Calculated properties

h-BN, B_N–B_N, at the measured lattice, charge -1, spin 1/2, about Cs symmetry, nucleus: B with 3 N at 1.45 to 1.47 Å, 3.1 Å from the atom with the most spin, mean of 2 alike
functional: PBEsol on HSE06 geometries
isotropic ¹¹B hyperfine coupling constant: 0.70 MHz
¹¹B anisotropic hyperfine constant b (A∥ = a + 2b): 1.10 MHz
¹¹B quadrupolar coupling constant CQ: 3.35 MHz
spin-up minus spin-down electron count in the atom's Voronoi cell: 0.016 electrons